Q: What does rev-vdW-DF2 give for the reaction MoF5* + Si* → MoF4* + SiF* on Mo/Si-terminated tetragonal MoSi2(110) (remark: a much lower path may exist)?
A: The Mo-F distance in the transition state (breaking bond) is 1.99 Å, the F-Si distance in the transition state (forming bond) is 2.37 Å, the magnitude of the transition state's imaginary frequency (rigid slab) is 87 cm-1, the net Bader charge on the adsorbate in the transition state is -1.20 e and the zero-point correction to the forward barrier is -0.02 eV.